Formula & Space group & Case & Theory & Remark & Defect–dislocation interaction energy, with attraction counted as positive [eV] \\
\hline
Mo & Im-3m & interstitial Mo at the 1/2⟨111⟩ screw dislocation, b = 1/2⟨111⟩, line direction ⟨111⟩, defect spacing of 8.1 Å along the line & PBEsol & the same calculation in r2SCAN missed its lab check in other metals; may not be converged with the cell's size & 2.67 \\